Computed values

An O atom (of a hydroxyl; neighbours Ga at 1.84 Å (which has 5 O), Zn at 1.93 Å (4 O); H at 0.993 Å; 0.99 Å from the defect) at interstitial H (charge +1; as a hydroxyl; nearest metals Zn at 2.5 Å, Ga at 2.5 Å, Ga at 2.6 Å, Zn at 2.6 Å and Ga at 2.7 Å) in a-In–Ga–Zn–O with cation ratio In:Ga:Zn = 1:4:1 (1 eV broadening, energy scale calibrated to ZnO's measured peak) was studied in r2SCAN with half a core hole (remark: not checked against measurements; a learned potential made the glass), where its O K-edge peak absorption cross section (single peak) equals 1.25 Mb.

Within r2SCAN with half a core hole, an O atom (neighbours Zn at 2.00 Å (which has 5 O), In at 2.09 Å (6 O), In at 2.12 Å (6 O); 2.66 Å from the defect) at an O vacancy (charge +2; the missing O was bonded to 4 In; nearest metals In at 2.0 Å, In at 2.5 Å, In at 2.9 Å, In at 3.0 Å and Zn at 3.2 Å) in amorphous In-Zn oxide (In:Zn = 5:1) (1 eV broadening, energy scale calibrated to ZnO's measured peak) (remark: not checked against measurements; a learned potential made the glass; includes a lasting rearrangement of the glass) is found to have an O K-edge XANES peak height (absolute cross section, peak 1 of 2) of 0.93 Mb and an O K-edge absorption cross section at the 2nd of 2 peaks of 0.85 Mb.

Within LAK with a full core hole on r2SCAN geometries, an O atom (neighbours Ga at 1.85 Å (which has 4 O), Ga at 1.90 Å (4 O), Ga at 1.94 Å (3 O); 2.88 Å from the defect) at an O vacancy (charge 0; the missing O was bonded to 2 Ga and 1 Zn; nearest metals Ga at 1.6 Å, Ga at 1.7 Å, Zn at 2.6 Å, Ga at 3.0 Å and Ga at 3.3 Å) in amorphous gallium zinc oxide with an atomic Ga:Zn ratio of 5:1 (1 eV broadening, energy scale calibrated to ZnO's measured peak) (remark: not checked against measurements; a learned potential made the glass) is found to have an O K-edge peak absorption cross section (single peak) of 1.60 Mb.

Within LAK with a full core hole on r2SCAN geometries, an O atom (of a hydroxyl; neighbours Zn at 2.20 Å (which has 5 O), In at 2.25 Å (6 O), In at 2.32 Å (5 O), In at 2.46 Å (6 O); H at 0.975 Å; 0.98 Å from the defect) at interstitial H (charge +1; as a hydroxyl; nearest metals Zn at 2.6 Å, In at 2.6 Å, In at 2.7 Å, In at 2.7 Å and In at 2.8 Å) in a-In–Ga–Zn–O with cation ratio In:Ga:Zn = 5:1:3 (1 eV broadening, energy scale calibrated to ZnO's measured peak) (remark: not checked against measurements; a learned potential made the glass) is found to have an O K-edge XANES peak height (absolute cross section, peak 1 of 2) of 1.04 Mb and an O K-edge absorption cross section at the 2nd of 2 peaks of 1.10 Mb.

Within LAK with a full core hole on r2SCAN geometries, an O atom (neighbours In at 2.04 Å (which has 5 O), Zn at 2.07 Å (5 O), In at 2.09 Å (6 O)) in amorphous indium zinc oxide with an atomic In:Zn ratio of 1:2 (defect-free, quenched sample 1, 1 eV broadening, energy scale calibrated to ZnO's measured peak) (remark: not checked against measurements; a learned potential made the glass) is found to have an O K-edge XANES peak height (absolute cross section, peak 1 of 3) of 0.76 Mb, an O K-edge absorption cross section at the 2nd of 3 peaks of 0.72 Mb and an oxygen K-edge X-ray absorption cross section at peak 3 of 3 of 0.54 Mb.

An O atom (neighbours Ga at 1.85 Å (which has 5 O), Ga at 1.85 Å (4 O), Zn at 2.08 Å (4 O)) in a-InGaZnO4 (low density, 4.75 g/cc) (defect-free, quenched sample 6, 1 eV broadening, energy scale calibrated to ZnO's measured peak) was studied in r2SCAN with a full core hole (remark: not checked against measurements; a learned potential made the glass), where its O K-edge XANES peak height (absolute cross section, peak 1 of 2) equals 1.27 Mb and its O K-edge absorption cross section at the 2nd of 2 peaks equals 0.52 Mb.

An O atom (neighbours In at 2.11 Å (which has 5 O), In at 2.13 Å (5 O), In at 2.32 Å (5 O), In at 2.33 Å (6 O)) in amorphous indium zinc oxide with an atomic In:Zn ratio of 2:1 (defect-free, quenched sample 3, 1 eV broadening, energy scale calibrated to ZnO's measured peak) was studied in r2SCAN with half a core hole (remark: not checked against measurements; a learned potential made the glass), where its O K-edge XANES peak height (absolute cross section, peak 1 of 3) equals 1.35 Mb, its O K-edge absorption cross section at the 2nd of 3 peaks equals 0.91 Mb and its oxygen K-edge X-ray absorption cross section at peak 3 of 3 equals 0.55 Mb.

An O atom (neighbours Ga at 1.83 Å (which has 4 O), Zn at 1.97 Å (4 O), In at 2.05 Å (5 O), Zn at 2.42 Å (6 O)) in a-In–Ga–Zn–O with cation ratio In:Ga:Zn = 3:1:2 (defect-free, quenched sample 6, 1 eV broadening, energy scale calibrated to ZnO's measured peak) was studied in r2SCAN with half a core hole (remark: not checked against measurements; a learned potential made the glass), where its O K-edge XANES peak height (absolute cross section, peak 1 of 2) equals 1.22 Mb and its O K-edge absorption cross section at the 2nd of 2 peaks equals 0.83 Mb.